Q: What does r²SCAN give for Ba3IrO5 in P4bm?
A: The largest atomic moment is 0.29 μB and the magnetisation is 0.07 T.

Q: What does r²SCAN give for BaZrO2 in P4mm?
A: The largest atomic moment is 0.12 μB, the magnetisation is 0.00 T, the size of the spin polarisation at Fermi level is 10 % and the lead of parallel spins over the best other order is 233 meV per magnetic atom.

Task: estimate the r²SCAN result for TaCoNiAl in F-43m.
Answer: largest atomic moment 1.35 μB, magnetisation 0.00 T, size of the spin polarisation at Fermi level 0.00 % and lead of parallel spins over the best other order -48.4 meV per magnetic atom

Q: What does r²SCAN give for Fe2CoPd in Fm-3m?
A: The largest atomic moment is 3.24 μB, the magnetisation is 1.95 T, the size of the spin polarisation at Fermi level is 79 % and the lead of parallel spins over the best other order is 145 meV per magnetic atom.

Q: What does r2SCAN+rVV10 give for K5Ti6Te12 in Pm (remark: the magnetic order is undecided)?
A: The largest atomic moment is 0.84 μB, the magnetisation is 0.08 T, the size of the spin polarisation at Fermi level is 100 % and the lead of parallel spins over the best other order is 0.0 meV per magnetic atom.

Task: estimate the r²SCAN result for CaMn2GeN4 in P1.
Answer: largest atomic moment 3.54 μB, magnetisation 0.00 T, size of the spin polarisation at Fermi level 0.00 % and lead of parallel spins over the best other order -101 meV per magnetic atom

Q: What does r²SCAN give for CuMgOF2 in P2/m?
A: The largest atomic moment is 0.61 μB, the magnetisation is 0.00 T and the lead of parallel spins over the best other order is -25 meV per magnetic atom.

Task: estimate the r2SCAN+U result for Tm4FeVO10 in P1 (remark: 4f moments left out).
Answer: largest atomic moment 3.82 μB, magnetisation 0.00 T and lead of parallel spins over the best other order -121 meV per magnetic atom

Task: estimate the r²SCAN result for Mg2NiTi5N8 in C2/m (remark: the magnetic order is undecided).
Answer: largest atomic moment 0.74 μB, magnetisation 0.05 T, size of the spin polarisation at Fermi level 7 % and lead of parallel spins over the best other order 0.0 meV per magnetic atom

Task: estimate the r2SCAN+rVV10 result for Mn3P2 in Cmcm.
Answer: largest atomic moment 3.58 μB, magnetisation 0.00 T and size of the spin polarisation at Fermi level 0.00 %

Q: What does r2SCAN+U+rVV10 give for AuCr2SbO4 in P3?
A: The largest atomic moment is 2.41 μB, the magnetisation is 0.00 T, the size of the spin polarisation at Fermi level is 0.00 % and the lead of parallel spins over the best other order is -61 meV per magnetic atom.

Q: What does r²SCAN give for Y2Fe in Pnma?
A: The largest atomic moment is 2.85 μB, the magnetisation is 0.00 T, the size of the spin polarisation at Fermi level is 0.00 % and the lead of parallel spins over the best other order is -33 meV per magnetic atom.

Q: What does r²SCAN give for Fe3Ni8 in C2/m?
A: The largest atomic moment is 3.12 μB, the magnetisation is 1.41 T, the size of the spin polarisation at Fermi level is 66 % and the lead of parallel spins over the best other order is 39 meV per magnetic atom.

Q: What does r²SCAN give for Ni2Au in P-1 (remark: the magnetic order is undecided)?
A: The largest atomic moment is 0.91 μB, the magnetisation is 0.45 T, the size of the spin polarisation at Fermi level is 53 % and the lead of parallel spins over the best other order is 0.0 meV per magnetic atom.

Q: What does r2SCAN+rVV10 give for Zn3NiTe5 in P3 (remark: the magnetic order is undecided)?
A: The largest atomic moment is 0.35 μB, the magnetisation is 0.00 T and the size of the spin polarisation at Fermi level is 6 %.

Q: What does r2SCAN+U give for NiGaO3 in R3?
A: The largest atomic moment is 1.59 μB and the lead of parallel spins over the best other order is 7 meV per magnetic atom.